Calculated properties

| Compound | Symmetry | Case | Method | Remark | Result |
|---|---|---|---|---|---|
| bare NiSi(010), in the setting Pnma, whose b is the shortest axis | - | F atom (bonded to Si of the surface) of reacted TaF5 (split into F4Ta (on Si) and F (on Si)), coverage 0.89 per nm² | RPBE ΔSCF on r2SCAN+rVV10 geometries | not checked against measurements; the thin slab distorts; the surface is metastable, as it has a lower form; other products may be lower | ΔEB(F 1s) + Φ(adsorbate-free surface), relative to the average over 5 F bonded to Ta in gaseous TaF5 -3.29 eV |
| cubic Y2O3 | Ia-3 | Al on Y's site next to N on O's site, in its lowest form at each charge | DD-r2SCAN | the supercell may bias an open shell's anisotropy; not checked against measurements | minimum eigenvalue of the elastic dipole tensor P(q = +2), electron chemical potential at the VBM (positive for a defect that expands the host) -11.8 eV; second-largest principal value of the elastic dipole tensor Pij at q = +2 with the Fermi level at the valence band edge (positive sign for expansion) -3.6 eV; highest elastic dipole principal value for the defect with charge +2, Fermi level at the top of the valence band (expansion positive) 3.1 eV |
| alpha-alumina | No. 167 | aluminum-site gold (Au(Al)), charge +1, spin 1/2, about C1 symmetry, nucleus: O with 3 Al at 1.82 to 1.95 Å and 1 Au at 2.10 Å, 2.1 Å from the atom with the most spin | PBEsol on HSE06 geometries | - | isotropic hyperfine interaction with the oxygen-17 nucleus -67.5 MHz; anisotropic ¹⁷O hyperfine coupling constant b (A∥ = a + 2b) -34.4 MHz; oxygen-17 quadrupole coupling constant (QCC) -3.92 MHz; spin density integrated over the atom's Voronoi cell 0.204 electrons |
| CH3 adsorbed on Al/Sc-terminated Al3Sc(111) precovered with 3.0 (Cp) per nm² | - | 2.03 nm² cell | RPBE//rev-vdW-DF2 | the same calculation in rev-vdW-DF2 missed its lab check on clean surfaces; the surface itself rearranges; may include a further rebuilding of the surface | adsorption energy ΔE_ads (exothermic negative) -1.37 eV |
| the reaction SiHCl3* → SiCl3* + H* on Co/Si-terminated CoSi(100) precovered with 3.4 CO per nm² | - | 1.17 nm² cell | harmonic transition-state theory on optB88-vdW//rev-vdW-DF2 | the same calculation in rev-vdW-DF2 missed its lab check on clean surfaces' barriers; an adsorbed state may be short-lived; an earlier saddle may be higher; may be too fast, as any rise to the separated fragments isn't counted | log10 of the forward rate constant in s⁻¹ at 200 °C 6.0; log10 of the forward rate constant in s⁻¹ at 300 °C 7.1; log10 of the forward rate constant in s⁻¹ at 400 °C 7.9 |
| SiC | P63mc | C on Si's site at the C core of the basal 90° Shockley partial, 4H polytype, Burgers vector 1/3⟨1-100⟩, line along ⟨11-20⟩, glide plane (0001), core structure: glide set, with the single-period reconstruction, one defect per 12.3 Å of line | DFT-r2SCAN | this method missed its lab check in Si | Eb to the dislocation (q = 0, Eb > 0 attractive) 1.02 eV |
| fluorinated monoclinic HfO2(-111), with 18.3 F per nm² | - | reaction Hf(C2H5)3* + F* + C2H6(g) → Hf(C2H5)4* + HF(g) at a top Hf atom (originally bonded to 6 F; already out on the surface, 6.3 Å from its lattice site), in a rebuilt form of the surface, 1.31 nm² cell | RPBE//r2SCAN+rVV10 | not checked against measurements; includes a rearrangement of the surface; the surface has many rebuilt forms, and lower ones may exist; the surface is metastable, as it has a lower form | ligand uptake energy (negative = exothermic) 3.46 eV |
| NH3 adsorbed on Mo(321) precovered with 2.7 CH2CHCH2 per nm² | - | 1.11 nm² cell | RPBE//rev-vdW-DF2 | the same calculation in rev-vdW-DF2 missed its lab check on clean surfaces | adsorption energy ΔE_ads (exothermic negative) -0.32 eV; change in E_ads with respect to the pristine surface (positive = less strongly bound) 0.45 eV |
| diamond cubic silicon | No. 227 | selenium-selenium pair (Se(Si)–Se(Si)), charge +1, spin 1/2, about D3d symmetry | r2SCAN on HSE06 geometries | probably depends on the cell's size; sensitive to the k-mesh | sum of Se atomic spin populations 0.03 electrons; sum of Si atomic spin populations 0.97 electrons |
| ruthenium (Ru) | No. 194 | Cl-H complex (off-center substitutional Cl at the Ru site, interstitial H), 96-site supercell | DFT-r2SCAN | not checked against measurements; may include binding to the vacancy beside Cl; only an order of magnitude, with no vibrational entropy | equilibrium log₁₀[c_pair/(c1 c2)] in dilute solution at 100 °C (c1 and c2 for unpaired atoms, all concentrations per host atom) 4.9; equilibrium log₁₀[c_pair/(c1 c2)] in dilute solution at 400 °C (c1 and c2 for unpaired atoms, all concentrations per host atom) 3.0 |
| breaking of the Si-N bond by H2PO4⁻(aq) in SiN_x modeled as the cluster Si(OH)3-NHSi(OH)3 | - | 3 further explicit waters, etchant at 1 mol/L, associative path | r2SCAN-D4/SMD//B3LYP-D4 | this method missed its lab check; the change with temperature is unreliable; ωB97M-V's Si-N barriers are far below those from measured etch rates | log10 of the pseudo-first-order Eyring rate constant per bond in s⁻¹ at 80 °C and 1 mol/L etchant 4.2; log10 of the pseudo-first-order Eyring rate constant per bond in s⁻¹ at 160 °C and 1 mol/L etchant 4.8 |
| BH3(a) → BH2(a) + H(a) on the Ir(211) surface with a preadsorbed fluorine density of 14.6 atoms/nm² | - | 1.09 nm² cell | rev-vdW-DF2 | this method missed its lab check on clean surfaces' barriers; the layer rearranges into a higher form than its reference, and a lower one may exist; the layer has a lower arrangement that the search missed; the barrier may be far too high, as the path may not begin at the reactant's lowest pose; the saddle has no imaginary mode on a rigid slab; the saddle is mainly another motion than the bond's breaking | energy barrier for the surface reaction from the adsorbed initial state 0.27 eV |
| pristine β-Ga2O3(010) | - | etch step CH2F2(g) → CH2F (on 1 O) + F (on 2 Ga), with the surface's O-Ga formed (CH2F2 breaking its C-F bond), 1.37 nm² cell | transition-state theory on rev-vdW-DF2//r2SCAN+rVV10 | not checked against measurements; the surface is metastable, as it has a lower form | log10 of the reaction rate per free site in s⁻¹ from the gas phase at 1 Torr and 25 °C -7.5; log10 of the reaction rate per free site in s⁻¹ from the gas phase at 1 Torr and 250 °C -3.9; log10 of the reaction rate per free site in s⁻¹ from the gas phase at 1 Torr and 600 °C -1.7; base-10 logarithm of the first-order rate constant in s⁻¹ for reaction of the adsorbed reactant at 25 °C -5.5; base-10 logarithm of the first-order rate constant in s⁻¹ for reaction of the adsorbed reactant at 250 °C 2.2; base-10 logarithm of the first-order rate constant in s⁻¹ for reaction of the adsorbed reactant at 600 °C 6.3 |
| surface-hydroxylated m-HfO2(001) (7.6 OH_br/nm²) | - | Br atom (bonded to Hf of the surface; accepting 3 H bonds from O) of reacted HBr (split into Br (on Hf) and H (on O)), coverage 0.95 per nm² | HSE06 ΔSCF on r2SCAN+rVV10 geometries | not checked against measurements; other products may be lower | Br 3d5/2 BE shift (reference: Br attached to H in HBr vapor) -3.84 eV |
| amorphous indium gallium oxide with an atomic In:Ga ratio of 1:5 | - | O atom (bonded to 3 Ga; 2.94 Å from the defect) at interstitial H (charge -1; as a hydroxyl; nearest metals Ga at 2.4 Å, Ga at 2.5 Å, Ga at 2.5 Å, Ga at 2.7 Å and Ga at 2.8 Å) | DFT-r2SCAN | not checked against measurements; a learned potential made the glass; metals trap two of the electrons, and in HSE06 such forms are almost never as stable as charge +1; without the cell's charged background, about 0.2 eV higher per unit of positive charge; with the core hole its sign may differ | initial-state ΔBE(O 1s) vs. the O mean in the defect-free film -0.37 eV; ΔEB(O 1s, initial state) with respect to the same site in the defect-free cell 0.61 eV |
| adsorbed CH3O on Rh(111) bearing 1.3 preadsorbed 1,1,1,5,5,5-hexafluoroacetylacetonate (hfac) groups per nm² | - | 1.57 nm² cell, hfac: hexafluoroacetylacetonate | RPBE//rev-vdW-DF2 | the same calculation in rev-vdW-DF2 missed its lab check on clean surfaces | energy of formation from CH4(g), H2O(g) and H2(g) 1.56 eV |